r2SCAN meta-GGA gives LuTeO3F in P21/m a mean atoms-in-molecules (AIM) charge on Lu of 2.32 e, a mean atoms-in-molecules (AIM) charge on Te of 2.34 e, a mean atoms-in-molecules (AIM) charge on O of -1.28 e and a mean atoms-in-molecules (AIM) charge on F of -0.82 e.